Computed values

Calculations on H_i near the Si3N4/GaN(1-100) interface (site in a-Si3N4 at 3.4 Å from interface no. 2, bound to 1 N in the +1 state and to 1 Si in the -1 state) with HSE (remark: one site in one model; one charge is only metastable; not converged with the cell's size; this method missed its lab check; includes rebonding) yield a configuration coordinate displacement ΔQ for the +1/-1 transition of 9.2 amu^½ Å.
With r²SCAN, we obtain for the point defect Y_Ge in quartz-type germanium oxide (overall spin moment 1 μB when the defect charge is +2, 2 μB when it is +1) (remark: it has rearranged away from the named sites; the same atoms are lower as another defect; the spin is unsure; may be a broken-symmetry spin state; one charge would lose its carrier to a band) a configuration coordinate displacement ΔQ for the +2/+1 transition of 8.69 amu^½ Å and a largest shift in atomic position between the relaxed +2 and +1 charge states of 0.48 Å.
With DD-r²SCAN, we obtain for the point defect Ag_Si in α-quartz silicon(IV) oxide (overall spin moment 2 μB when the defect charge is +1, 1 μB when it is 0) (remark: the same atoms are lower as another defect) a configuration coordinate displacement ΔQ for the +1/0 transition of 3.82 amu^½ Å and a largest shift in atomic position between the relaxed +1 and 0 charge states of 0.28 Å.
Calculations on the point defect Sb_La in hexagonal lanthanum(III) oxide (total magnetization (μB): 1 for q = -1, 0 for q = -2, metastable minimum for q = -1) with DD-r²SCAN (remark: one charge is never the lowest (negative U)) yield a configuration coordinate displacement ΔQ for the -1/-2 transition of 3.73 amu^½ Å and a largest shift in atomic position between the relaxed -1 and -2 charge states of 0.25 Å.
With DD-r²SCAN, we obtain for the Cl_C–C_Si center in 4H-carborundum (hexagonal (h) C site and quasicubic (k) Si site, spin moment 1 μB (q = +2) and 0 μB (q = +1), metastable at q = +2) a configuration coordinate displacement ΔQ for the +2/+1 transition of 1.19 amu^½ Å and a largest shift in atomic position between the relaxed +2 and +1 charge states of 0.22 Å.
With HSE, we obtain for interstitial H at the interfaces of Si3N4 on both polar surfaces of Al0.25Ga0.75N (2.0 Å into Al0.25Ga0.75N from interface 2, N face (000-1) of Al0.25Ga0.75N against Si3N4, bonded to 1 N at charge +1 and to 3 Al at charge -1) (remark: one site in one model; one charge is only metastable; this method missed its lab check; includes rebonding) a configuration coordinate displacement ΔQ for the +1/0 transition of 2.6 amu^½ Å.
Calculations on an O-vacancy defect near the HfO2(100) (orthorhombic)/Al2O3 (amorphous) interface (5.9 Å deep on the o-HfO2 side of interface 1, site bound to 3 Hf) with HSE (remark: one site in one model; this method missed its lab check; includes rebonding) yield a configuration coordinate displacement ΔQ for the 0/-2 transition of 9.0 amu^½ Å.
With HISS, we obtain for the N_Ge–Al_Ge center in germanium-I (overall spin moment 1 μB when the defect charge is -1, 0 μB when it is -2) (remark: one charge is never the lowest (negative U)) a configuration coordinate displacement ΔQ for the -1/-2 transition of 3.61 amu^½ Å and a largest shift in atomic position between the relaxed -1 and -2 charge states of 0.30 Å.
Calculations on the point defect V_Al in zinc-blende aluminium arsenide (space group #216) (total magnetization (μB): 2 for q = +1, 3 for q = 0, metastable minimum for q = +1) with r²SCAN (remark: the same atoms are lower as another defect; may be a broken-symmetry spin state; the spin is unsure; one charge would lose its carrier to a band) yield a configuration coordinate displacement ΔQ for the +1/0 transition of 2.15 amu^½ Å and a largest shift in atomic position between the relaxed +1 and 0 charge states of 0.12 Å.
Calculations on the point defect In_Sn in rutile tin(IV) oxide (space group #136) (overall spin moment 1 μB when the defect charge is 0, 0 μB when it is -1) with DD-r²SCAN yield a configuration coordinate displacement ΔQ for the 0/-1 transition of 3.35 amu^½ Å and a largest shift in atomic position between the relaxed 0 and -1 charge states of 0.17 Å.
Calculations on the V_Ge–P_Ge center in zinc-blende Si0.5Ge0.5 (ordered compound, not a random alloy, M_tot(q = +1) = 0 μB, M_tot(q = 0) = 1 μB, q = 0 in a local, not global, energy minimum) with r²SCAN (remark: the same atoms are lower as another defect) yield a configuration coordinate displacement ΔQ for the +1/0 transition of 3.84 amu^½ Å and a largest shift in atomic position between the relaxed +1 and 0 charge states of 0.26 Å.
Calculations on vanadium at the zirconium position in monoclinic zirconium oxide (overall spin moment 2 μB when the defect charge is -1, 3 μB when it is -2) with r²SCAN yield a configuration coordinate displacement ΔQ for the -1/-2 transition of 2.17 amu^½ Å and a largest shift in atomic position between the relaxed -1 and -2 charge states of 0.23 Å.
With DD-r²SCAN, we obtain for the Si_N–B_Si center in beta-trisilicon tetranitride (space group #176) (N site surrounded by 3 Si atoms averaging 1.73 Å away, m_tot(q = +2) = 0 μB, m_tot(q = +1) = 1 μB) a configuration coordinate displacement ΔQ for the +2/+1 transition of 2.82 amu^½ Å and a largest shift in atomic position between the relaxed +2 and +1 charge states of 0.33 Å.
Calculations on the H_i–C_O center in ordered Hf0.5Zr0.5O2 (space group #7) (at an O site coordinated by 2 Hf and 2 Zr (mean distance 2.19 Å), magnetic moment 1 μB in charge state -2 and 0 μB in charge state -3, metastable configuration in charge state -2) with DD-r²SCAN (remark: one charge is never the lowest (negative U)) yield a configuration coordinate displacement ΔQ for the -2/-3 transition of 2.37 amu^½ Å and a largest shift in atomic position between the relaxed -2 and -3 charge states of 0.11 Å.
With r²SCAN, we obtain for a vacancy of N in BN (space group F-43m) (net spin 0 μB at charge +3 and 1 μB at charge +2) (remark: one charge would lose its carrier to a band) a configuration coordinate displacement ΔQ for the +3/+2 transition of 0.86 amu^½ Å and a largest shift in atomic position between the relaxed +3 and +2 charge states of 0.12 Å.
With HISS, we obtain for the point defect Ni_Ti in rutile (titanium(IV) oxide) (overall spin moment 1 μB when the defect charge is -1, 2 μB when it is -2) (remark: depends on the cell's size) a configuration coordinate displacement ΔQ for the -1/-2 transition of 2.25 amu^½ Å and a largest shift in atomic position between the relaxed -1 and -2 charge states of 0.16 Å.
Calculations on an O dangling bond with a single Al back neighbor near the interface of an amorphous Al2O3 film on monolayer WSe2 (z = 1.0 Å into amorphous Al2O3, with z = 0 at interface 2) with HSE06+D3(BJ) (remark: one site in one model; one charge is only metastable; a nearby site is lower; a lower state of another sort isn't counted; includes a wider rearrangement of the stack; the defect moves or rebonds away from this site; not converged with the cell's size; this method missed its lab check; includes rebonding) yield a configuration coordinate displacement ΔQ for the +1/-1 transition of 9.3 amu^½ Å.
With HSE, we obtain for an As vacancy near the HfO2/Ga-terminated GaAs(001) interface (site 1.8 Å inside GaAs from interface 1, where the upper (001) face of GaAs, terminated by cations, meets HfO2, with 4 Ga nearest neighbours) (remark: one site in one model; the defect moves or rebonds away from this site; not converged with the cell's size; this method missed its lab check; includes rebonding) a configuration coordinate displacement ΔQ for the -1/-3 transition of 37.4 amu^½ Å.
With HSE, we obtain for a Ga vacancy near the interface of Al2O3 on Ga-terminated GaAs(001) (3.2 Å into the GaAs from interface 1, the upper cation-terminated (001) face of GaAs against Al2O3, at a site bonded to 4 As) (remark: one site in one model; includes a wider rearrangement of the stack; the defect moves or rebonds away from this site; not converged with the cell's size; this method missed its lab check; includes rebonding) a configuration coordinate displacement ΔQ for the +3/+1 transition of 11.2 amu^½ Å.
Calculations on Tc on Ti's site in tetragonal SrTiO3 (space group I4/mcm) (net spin 1 μB at charge +2 and 2 μB at charge +1) with DD-r²SCAN (remark: depends on the cell's size; may include a distortion of the host itself) yield a configuration coordinate displacement ΔQ for the +2/+1 transition of 2.30 amu^½ Å and a largest shift in atomic position between the relaxed +2 and +1 charge states of 0.12 Å.
With r²SCAN, we obtain for the C_i–Au_Si center in diamond cubic elemental silicon (space group #227) (overall spin moment 1 μB when the defect charge is 0, 0 μB when it is -1) (remark: the spin is unsure; the same atoms are lower as another defect; may be a broken-symmetry spin state) a configuration coordinate displacement ΔQ for the 0/-1 transition of 1.07 amu^½ Å and a largest shift in atomic position between the relaxed 0 and -1 charge states of 0.07 Å.
With HSE, we obtain for the point defect Ti_Ga in CuAu-I ordered In0.5Ga0.5As (overall spin moment 0 μB when the defect charge is +1, 1 μB when it is 0) a configuration coordinate displacement ΔQ for the +1/0 transition of 1.64 amu^½ Å and a largest shift in atomic position between the relaxed +1 and 0 charge states of 0.06 Å.
Calculations on the point defect Os_Ga in β-gallia (space group #12) (Ga site surrounded by 6 O atoms averaging 2.00 Å away, m_tot(q = +2) = 3 μB, m_tot(q = +1) = 2 μB) with DD-r²SCAN yield a configuration coordinate displacement ΔQ for the +2/+1 transition of 1.52 amu^½ Å and a largest shift in atomic position between the relaxed +2 and +1 charge states of 0.10 Å.
Calculations on the V_O–Si_Hf center in monoclinic hafnium dioxide (O site with Hf coordination number 3 and average bond distance 2.08 Å, supercell moment 0 μB for charge -2, 1 μB for charge -3, metastable atomic arrangement for charge -3) with r²SCAN (remark: it has rearranged away from the named sites; one charge is never the lowest (negative U)) yield a configuration coordinate displacement ΔQ for the -2/-3 transition of 4.26 amu^½ Å and a largest shift in atomic position between the relaxed -2 and -3 charge states of 0.32 Å.
With HSE, we obtain for the Zn_Ga–In_Ga center in wurtzite gallium mononitride (overall spin moment 1 μB when the defect charge is 0, 0 μB when it is -1) a configuration coordinate displacement ΔQ for the 0/-1 transition of 1.33 amu^½ Å and a largest shift in atomic position between the relaxed 0 and -1 charge states of 0.10 Å.
With HSE, we obtain for Hf-site Si near the a-HfO2/a-In3GaZn2O8 interface (at a depth of 0.2 Å in amorphous In3GaZn2O8 from interface 1, 6-fold coordinated by O) (remark: one site in one model; a metastable level; the glass itself may hold the carrier; involves a charge at which the stack's own anions bond to each other; not converged with the cell's size; this method missed its lab check; includes rebonding) a configuration coordinate displacement ΔQ for the +2/+1 transition of 10.7 amu^½ Å.
Calculations on Hf-site In near the a-HfO2/a-InGaZnO4 interface (at a depth of 1.5 Å in amorphous HfO2 from interface 1, 6-fold coordinated by O) with HSE (remark: one site in one model; a metastable level; includes a wider rearrangement of the stack; involves a charge at which the stack's own anions bond to each other; not converged with the cell's size; this method missed its lab check; includes rebonding) yield a configuration coordinate displacement ΔQ for the +1/0 transition of 38.8 amu^½ Å.
With HISS, we obtain for the point defect Cr_Si in disilicon dinitride oxide (Si2N2O) (space group #36) (overall spin moment 1 μB when the defect charge is +1, 2 μB when it is 0) a configuration coordinate displacement ΔQ for the +1/0 transition of 1.19 amu^½ Å and a largest shift in atomic position between the relaxed +1 and 0 charge states of 0.12 Å.
Calculations on the V_As–Sn_Ga center in zinc-blende gallium monoarsenide (space group #216) (overall spin moment 0 μB when the defect charge is +2, 1 μB when it is +1) with HISS (remark: one charge is never the lowest (negative U)) yield a configuration coordinate displacement ΔQ for the +2/+1 transition of 4.95 amu^½ Å and a largest shift in atomic position between the relaxed +2 and +1 charge states of 0.54 Å.
With DD-r²SCAN, we obtain for interstitial H in cubic Y2O3 (space group Ia-3) (net spin 1 μB at charge 0 and 0 μB at charge -1, in a metastable form at charge 0) (remark: one charge is never the lowest (negative U)) a configuration coordinate displacement ΔQ for the 0/-1 transition of 3.09 amu^½ Å and a largest shift in atomic position between the relaxed 0 and -1 charge states of 0.17 Å.
Calculations on the V_O–Y_Al center in α-aluminium oxide (overall spin moment 1 μB when the defect charge is +3, 0 μB when it is +2) with DD-r²SCAN yield a configuration coordinate displacement ΔQ for the +3/+2 transition of 1.77 amu^½ Å and a largest shift in atomic position between the relaxed +3 and +2 charge states of 0.18 Å.
Calculations on the V_Al–S_N center in w-aluminium nitride (total magnetization (μB): 2 for q = 0, 1 for q = -1, metastable minimum for q = -1) with r²SCAN yield a configuration coordinate displacement ΔQ for the 0/-1 transition of 1.16 amu^½ Å and a largest shift in atomic position between the relaxed 0 and -1 charge states of 0.11 Å.